Simulation summary

MAX-phase Ti2CGe was studied in LAK (remark: doubtful), where its N(E_F) equals 0.363 states/eV per atom. Within GGA-PBEsol, Ta2CrC2 (space group R-3m) is found to have a N(E_F) of 0.579 states/eV per atom, an electron spin polarization in an energy window around E_F of 62.02 % and a largest on-site spin moment of 1.267 Bohr magnetons. Within GGA-PBEsol, hexagonal AlWTa (space group P-6m2) is found to have a N(E_F) of 0.623 states/eV per atom and an average band velocity magnitude at E_F of 4.895 10⁵ m/s. hexagonal GaAs (space group P6_3/mmc) was studied in GGA-PBE, where its N(E_F) equals 0.458 states/eV per atom.